DFT results

PET-MAD-S 1.6 (machine-learned potential) gives Be3CdSTe3 in R3m an elastic constant C44 of 27.25 GPa, a Poisson's ratio (Hill average) of 0.272, a longitudinal speed of sound in a polycrystal of 4.426 km/s, a transverse speed of sound in a polycrystal of 2.478 km/s and an elastic Debye temperature of 287.8 K.
MACE-MPA-0 (machine-learned potential) gives Cd2HfSnO6 in R3 a shear modulus (Hill average) of 73.37 GPa, a Young's modulus (Hill average) of 191.2 GPa, a highest zone-centre vibration of the computed cell of 703.6 cm⁻¹, an energy of mixing from CdSnO3 and CdHfO3 in the R3c structure of 1.314 meV/atom, a Poisson's ratio (Hill average) of 0.303 and a longitudinal speed of sound in a polycrystal of 5.718 km/s.
HISS predicts that SrPtGe3 in I4mm has a lowest optical phonon at the zone centre (negative if imaginary) of 97.30 cm⁻¹.
AM05 predicts that InZn2CuSr in Imm2 has a formation energy of -0.12 eV/atom.